[r2SCAN] In7Cr9S24 (Cm, No. 8): K0 = 68 GPa
[r2SCAN] Sr3Ag2In (P4/mmm, No. 123): K0 = 31 GPa
[r2SCAN] Sr2PN3 (Cmce): K0 = 112 GPa
[r2SCAN] SrScO(AsO4) (C2/c): K0 = 98 GPa
[r2SCAN] Pt3Cu3Al2 (Pmmm, No. 47): K0 = 199 GPa
[r2SCAN+rVV10] La4AsPTe2 (P2/m, No. 10): K0 = 67 GPa
[r2SCAN+U] Ba2MoF7 (P1, No. 1): K0 = 56 GPa
[r2SCAN] YSc3Al8 (R3m): K0 = 92 GPa
[r2SCAN+rVV10] RbNaPuCl6 (P-31c): K0 = 12 GPa
[r2SCAN] MgGeP (P-3m1): K0 = 60 GPa
[r2SCAN] Ca6Sn2ON (Fm-3m): K0 = 59 GPa
[r2SCAN] PdTe (Fm-3m): K0 = 102 GPa
[r2SCAN+U] ZnGaCrO4 (Imma, No. 74): K0 = 198 GPa
[r2SCAN] ScRh2Zn (P4/mmm, No. 123): K0 = 169 GPa
[r2SCAN] La2Au3Zn4Ga (P-4m2): K0 = 91 GPa
[r2SCAN] TiPd2Zn (Pmmn, No. 59): K0 = 171 GPa
[r2SCAN] Y3Zr2TaN6 (C2/m, No. 12): K0 = 227 GPa
[r2SCAN] Ti8InBi2 (C2/m, No. 12): K0 = 99 GPa
[r2SCAN] CrCoRh4Ga2 (P4/mmm): K0 = 215 GPa
[r2SCAN] SrZnOSe (P63mc, No. 186): K0 = 62 GPa
[r2SCAN] LaCr4N4 (I4/m, No. 87): K0 = 183 GPa
[r2SCAN] ScIr2Ga7 (I4/mmm, No. 139): K0 = 111 GPa
[r2SCAN] Sc4Mg (I4/mmm): K0 = 53 GPa
[r2SCAN] SrPd2Ag (R-3m, No. 166): K0 = 90 GPa